Simulation summary

DFT-PBEsol run on Hf₂Nb₂Si₃ (space group C2/m) finished: E_f = -0.47 eV per atom
hybrid DFT (HSE06) run on Au₂Ba₂HfS₅ (space group C2/m) finished: E_f = -1.41 eV per atom
DFT-PBEsol run on C₃CrNbTi₂ (space group Cm) finished: E_f = -0.65 eV per atom
SevenNet-0+D3(BJ) (machine-learned potential) run on germanium monophosphide (space group Cmc2₁) (remark: doubtful: it relaxed to a cell whose proportions differ from the given one's by over 8%) finished: E_f = -0.01 eV per atom; vs experiment: GeP (C2/m): formation enthalpy = -21 kJ/mol (298.15 K)